Computed values

r2SCAN+rVV10 run on PtCoO2 (0001) on top of rhombohedral Al2O3 (0001) (remark: this method failed a lab check: work of separation) finished: work of separation = 2.26 J/m²